Simulation summary

Q: What does r2SCAN+rVV10 give for Ba3SrNi in Cc, monoclinic?
A: The elastic stiffness C44 is 9.1 GPa, the elastic stiffness C55 is 9.3 GPa, the elastic stiffness C66 is 4.4 GPa, the elastic stiffness C15 is 0.9 GPa, the elastic stiffness C25 is 0.5 GPa and the elastic stiffness C35 is 1.4 GPa.

Q: What does hybrid DFT (HSE06) give for C15H12CdN4O4 in P-1, triclinic?
A: The calculated direct gap Eg^dir is 4.27 eV and the calculated Eg^SOC is 4.24 eV.